Computed values

DD-PBE0 run on InVO4 [#30], lattice parameters set to InNbO4 values finished: calculated E_gap = 3.56 eV
r2SCAN run on HfIrAuSn [#119] finished: mean atomic volume = 18.2 Å³/atom